Calculated properties

SOGGA run on Sc2CoGa(110) surface (space group Fm-3m, no. 225), 4.5 Å thick layer (remark: not the ground state) finished: work function = 3.26 eV
r2SCAN run on In2SeS4 (space group I4/m, no. 87) finished: computed band gap = 2.09 eV
HISS run on IrCo7Ni2 (space group C2/m, no. 12) finished: density of states within about 0.2 eV of the Fermi level = 0.205 states/eV per atom, spin polarisation near the Fermi level = 5.15 %, largest spin moment on one atom = 2.252 μB
r2SCAN+D3(BJ)-ATM run on MgPt3O8 (space group R-3m, no. 166), point defect Cu(i)[0], 48-site supercell (remark: doubtful: the cells may be in different spin or electronic states, so their differences needn't come from the stated change) finished: computed widest gap near the Fermi level = 1.259 eV
r2SCAN+D3(BJ) run on orthorhombic RuB2, vanadium replacing Ru, on 1 of 8 sublattice sites finished: density of states within about 0.4 eV of the Fermi level = 0.187 states/eV per atom
HSE06 run on MgIrPtZn (space group F-43m), neutral N interstitial, 32-atom cell finished: density of states within about 0.4 eV of the Fermi level = 0.270 states/eV per atom
LDA run on Mn3Co (space group P63/mmc, no. 194), point defect Mo(Mn), on 1 of 18 sublattice sites finished: density of states within about 0.4 eV of the Fermi level = 1.164 states/eV per atom
TPSS run on Al3PAs2(010) surface (space group Imm2, no. 44), 11.9 Å thick layer finished: ionization potential = 5.50 eV
r2SCAN run on Mn4RuCo3 (space group Pmmm) finished: density of states within about 0.4 eV of the Fermi level = 0.813 states/eV per atom, spin polarisation near the Fermi level = 61.17 %, largest spin moment on one atom = 3.147 μB
PBEsol run on TaWMo2N4 (space group C2), neutral N vacancy (next to 3 Mo, 1 Ta and 2 W), 24-atom cell, from the pure elements finished: formation energy = 1.11 eV
HSE06 run on Au4Al(100) surface (space group I4/m, no. 87), 10.8 Å thick layer finished: density of states within about 0.2 eV of the Fermi level = 0.249 states/eV per atom
LDA run on Mo5CuAl2 (space group P-4m2, no. 115), point defect Al(Mo)[0] (next to 4 Al, 2 Cu and 8 Mo), 32 atoms per supercell, pure elements as reference (remark: doubtful: it includes the strain energy of another functional's geometry) finished: formation energy = -0.66 eV
PBEsol run on In2Ga2P3As (space group R3m), neutral Ga-on-In antisite (site 2 of 4), 48-atom cell finished: computed gap between filled and empty levels = 0.159 eV
r2SCAN run on NaIrS2(11-20) surface (space group P-3m1, no. 164), 3.6 Å thick layer finished: mean distance to the nearest neighbour = 2.414 Å, distance between the film's outermost nuclei = 2.404 Å, shortest distance between two atoms = 2.280 Å
r2SCAN run on cubic SrTiO3 (space group Pm-3m, no. 221), point defect Gd(Ti), dopant: Gd, 25% finished: net spin moment of the cell = 6 μB, largest spin moment on one atom = 6.576 μB
HISS run on MgScIr2Ga2, thin (11-20)-oriented layer, about 9 Å thick, with germanium in place of the outermost gallium (remark: doubtful) finished: work function = 4.49 eV